Calculations on Hf₄Ru₂In₅ [P2/m, monoclinic] with DFT-r2SCAN yield a formation energy of -0.42 eV atom⁻¹. With DFT-r2SCAN, we obtain for Cu₂Mg(PO₄)₂ [P1, triclinic] an elastic constant C44 of 56.0 GPa, an elastic constant C55 of 45.7 GPa, an elastic constant C66 of 70.6 GPa, an elastic constant C14 of -18.1 GPa, an elastic constant C15 of 29.7 GPa and an elastic constant C16 of -9.2 GPa. Calculations on Y₃Ir₉Sn₃Si₂ [P6̄2m, hexagonal] with DFT-r2SCAN yield a ⟨ε_2^inter⟩ (800–2500 nm) of 38. With DFT-r2SCAN, we obtain for AgMgZnF₆ [C2/c, monoclinic] a VB1–VB2 splitting in the spin channel of the VBM of 0.05 eV. With r2SCAN+rVV10, we obtain for MgZrSe3 [P21/m] an elastic constant C44 of 31.1 GPa, an elastic constant C55 of 30.2 GPa, an elastic constant C66 of 15.8 GPa, an elastic constant C15 of 2.9 GPa, an elastic constant C25 of 2.2 GPa and an elastic constant C35 of 17.5 GPa. Calculations on LiGd2MoO6 [C2/m] with r2SCAN+U yield a nearest-neighbour Mo–O distance of 1.90 angstrom, a nearest-neighbour Li–O distance of 2.04 angstrom and a nearest-neighbour Gd–O distance of 2.29 angstrom. With DFT-r2SCAN, we obtain for Ba3Ca4Au4 [Immm] a calculated E_gap with SO coupling of 0.00 eV. Calculations on Cs₂MgU₂Se₆ [C2/m, monoclinic] with r2SCAN+rVV10 yield a Se 4p-band center vs. E_F (occupied states) of -2.75 eV. With DFT-r2SCAN, we obtain for CaAgF₆ [P1̄, triclinic] an electron DOS effective mass of 13 m_e, a N_c at 300 K of 1.2e+21 cm⁻³, an energy separation to the next conduction band of the same spin of 0.00 eV, a valence-band hole effective mass of 1.7 m_e, an effective hole mass for density of states calculations of 6.8 m_e and an effective density of states in the valence band at 300 K of 4.5e+20 cm⁻³. Calculations on K₂Ca₂NpO₆ [C2/m, monoclinic] with r2SCAN+U yield a nearest-neighbour Np–O distance of 2.07 angstrom, a nearest-neighbour Ca–O distance of 2.33 angstrom and a nearest-neighbour K–O distance of 2.76 angstrom. Calculations on KCu2(SO4)2(OH)2 [C2/m] with r2SCAN shifted to the HSE06 gap yield a calculated onset energy in excess of the band gap E_g of 0.00 eV, a threshold energy for direct absorption of 10 per micrometer of 2.30 eV, a direct contribution to the absorption coefficient at 589 nm of 0.00 per μm and a η_max of an ideal 0.5 μm thick solar cell (direct transitions only) of 16.7 %. With DFT-r2SCAN, we obtain for NbV₂Pt [P4₂/mmc, tetragonal] an average net Bader charge per Nb atom of 0.76 e, an average net Bader charge per V atom of 0.73 e and an average net Bader charge per Pt atom of -2.23 e. With r2SCAN+rVV10 shifted to the HSE06 gap, we obtain for C₁₆H₁₆BrNO₄ [Cc, monoclinic] a refractive index in the long-wavelength limit of 1.76, an optical dielectric constant of 3.09, a 589 nm refractive index of 1.82, a static electronic birefringence of 0.265, an optical anisotropy Δn (589 nm) of 0.321 and an Abbe number V_d of 16. Calculations on Ba₂RhPd₃As₄ [P4̄m2, tetragonal] with DFT-r2SCAN yield a CIE 1976 lightness of 71, a CIELAB a* of 1, a b* coordinate in CIELAB colour space of 17 and a CIELAB chroma C* of 17. Calculations on NiCu₅Au₄ [P4/mmm, tetragonal] with DFT-r2SCAN yield a DOS at E_F of 0.31 per eV per atom. Calculations on NiPt₁₂Cu₆ [R3̄, rhombohedral] with DFT-r2SCAN yield a bare plasma frequency ω_pl of 2.66 eV, an rms electron group velocity at E_F of 2.25 ×10⁵ m/s, a product of electrical resistivity ρ and carrier mean free path λ of 17.8 ×10⁻¹⁶ Ω m², a min. plasma freq. of 2.59 eV, a plasma frequency along the direction where it is highest of 2.78 eV and a ρ × λ (best axis) of 16.6 ×10⁻¹⁶ Ω m².